Ru(CO)₂(acac) adsorbed on the (10-15) facet of Ru, acac: acetylacetonate | rev-vdW-DF2 (remark: some starts fell apart, so it may be short-lived) | Bader charge on the adsorbate (net): -0.94 e | ΔΦ_ads at an area of 1.69 nm² per adsorbate: 0.00 eV | largest harmonic frequency of the adsorbed species: 3068 cm^-1
cyclo-C(CH₂CH₃)CH₂CH₂CHCH adsorbed on Mo(110) | rev-vdW-DF2 | Bader charge on the adsorbate (net): -0.93 e | ΔΦ_ads at an area of 1.12 nm² per adsorbate: -0.93 eV | largest harmonic frequency of the adsorbed species: 3019 cm^-1
benzaldehyde adsorbed on amorphous SiO2 with 4.1 Si-CH3 per nm², undissociated, 0.69 molecules/nm² | r2SCAN+rVV10 (remark: one small patch, and a learned potential made the glass; at best metastable, as a reacted form is lower in r2SCAN+rVV10) | Bader charge on the adsorbate (net, positive for electron loss): 0.02 e | VL shift upon adsorption: -0.14 eV